First-principles data

Task: estimate the harmonic transition-state theory on optB88-vdW//rev-vdW-DF2 result for the reaction MoO2Br2* + H* → MoO2Br* + HBr* on Mo(110) precovered with 5.3 H per nm² (1.12 nm² cell) (remark: the same calculation in rev-vdW-DF2 missed its lab check on clean surfaces' barriers; it may split as it lands; no saddle, and the path may rise further; may be too fast, as any rise to the separated fragments isn't counted).
Answer: log10 k_fwd (s⁻¹ per site, unit coverages) at 200 °C -12.4, log10 k_fwd (s⁻¹ per site, unit coverages) at 300 °C -7.8 and log10 k_fwd (s⁻¹ per site, unit coverages) at 400 °C -4.5

Q: What does harmonic transition-state theory on RPBE//rev-vdW-DF2 give for the step in which adsorbed CHCHCHC(CH)CHC and adsorbed O react to give adsorbed CCHCHC(CH)CHC and adsorbed OH on Ru(0001)?
A: The log10 k_fwd (s⁻¹ per site, unit coverages) at 200 °C is -2.1, the log10 k_fwd (s⁻¹ per site, unit coverages) at 300 °C is 0.6, the log10 k_fwd (s⁻¹ per site, unit coverages) at 400 °C is 2.5 and the log10 of the reverse reaction rate per site in s⁻¹ at unit coverages and 300 °C is 3.2.

Q: What does harmonic transition-state theory on RPBE//rev-vdW-DF2 give for *SiHCl → *SiCl + *H over Rh(111) (remark: the saddle is mainly another motion than the bond's breaking)?
A: The lg(k_fwd/s⁻¹) at 200 °C is 12.4, the lg(k_fwd/s⁻¹) at 300 °C is 12.4, the lg(k_fwd/s⁻¹) at 400 °C is 12.5 and the log10 of the reverse reaction rate per site in s⁻¹ at unit coverages and 300 °C is 5.0.

Task: estimate the harmonic transition-state theory on RPBE//rev-vdW-DF2 result for the elementary step Al(CH3)2ClI* → Al(CH3)ClI* + CH3* on Al3Sc(111) with mixed Al/Sc termination (remark: a lower path, on which other bonds change too, may exist; the saddle is mainly another motion than the bond's breaking).
Answer: lg(k_fwd/s⁻¹) at 200 °C -1.0, lg(k_fwd/s⁻¹) at 300 °C 1.2, lg(k_fwd/s⁻¹) at 400 °C 2.7 and log10 of the reverse reaction rate per site in s⁻¹ at unit coverages and 300 °C 0.4

Task: estimate the harmonic transition-state theory on rev-vdW-DF2 result for the reaction CCC* → C2* + C* on Al-terminated Al3Ti(110) (remark: this method missed its lab check on barriers; the surface itself rearranges; the barrier may be too low, as DFT didn't follow the whole path).
Answer: lg(k_fwd/s⁻¹) at 200 °C -11.4, lg(k_fwd/s⁻¹) at 300 °C -7.0, lg(k_fwd/s⁻¹) at 400 °C -4.0 and log10 of the reverse reaction rate per site in s⁻¹ at unit coverages and 300 °C 5.9

Task: estimate the harmonic transition-state theory on rev-vdW-DF2 result for the reaction between adsorbed acetylacetonate and adsorbed atomic oxygen forming CH3C(O)CC(CH3)O* and OH* on Ir(211) (acac: acetylacetonate) (remark: this method missed its lab check on barriers; a much lower path may exist).
Answer: log10 k_fwd (s⁻¹ per site, unit coverages) at 200 °C -6.7, log10 k_fwd (s⁻¹ per site, unit coverages) at 300 °C -3.3, log10 k_fwd (s⁻¹ per site, unit coverages) at 400 °C -0.9 and log10 of the reverse reaction rate per site in s⁻¹ at unit coverages and 300 °C -4.3